When chalcopyrite MgGeP2 (+0.8% [001] uniaxial strain) is calculated with r2SCAN+D3(BJ) (remark: without LO-TO splitting), the top optical phonon is 397 cm-1.